Simulation summary

[PBE] TaWS3Se (space group P3m1), Sb substituting for Ta, 1 in 4 (remark: doubtful: it includes the strain energy of another functional's geometry): ΔE_sub = 4.83 eV